DFT results

Q: What does HSE06 on r2SCAN geometries give for the O atom (of those within 4 Å) whose 1s level changes most at interstitial H (charge -1) in amorphous indium gallium zinc oxide with an atomic ratio of In:Ga:Zn = 5:1:3 (remark: such values missed their lab check; a learned potential made the glass; some sites include a lasting rearrangement of the glass; most sites probably have a lower form)?
A: The mean absolute ¹⁷O NQCC (C_Q) of 24 oxygen sites is 3.40 MHz, the minimum magnitude of the ¹⁷O quadrupolar coupling constant C_Q over 24 sites is 0.91 MHz, the maximum absolute nuclear quadrupole coupling constant C_Q of oxygen-17 among 24 sites is 5.95 MHz, the ¹⁷O C_Q magnitude std. dev. (1σ, 24 sites) is 1.53 MHz, the ¹⁷O C_Q magnitude (mean of the 3 sites with 2 In and 1 Zn neighbors) is 4.86 MHz and the ¹⁷O C_Q magnitude (mean of the 5 sites with 2 In and 2 Zn neighbors) is 2.43 MHz.

Task: estimate the RPBE//rev-vdW-DF2 result for the reaction Rh(hfac)(CO)2(g) + 3/4 Al(CH3)3(g) → Rh(s) + 3/4 Al(hfac)(CH3)2(g) + 1/2 CF3CHO(g) + 1/2 C2H4(g) + 2 CO(g) (hfac: hexafluoroacetylacetonate) (remark: this method missed its lab check, putting depositions too far uphill).
Answer: reaction energy without zero-point or thermal corrections 0.48 eV, reaction free energy at 200 °C with each gas at 1 bar -0.99 eV, reaction free energy at 300 °C with each gas at 1 bar -1.27 eV and reaction free energy at 400 °C with each gas at 1 bar -1.55 eV